Q: What does DFT (r2SCAN) give for chlorine diffusion in bulk face-centered cubic rhodium (remark: this method missed its lab check)?
A: The total activation energy for diffusion is 2.73 eV.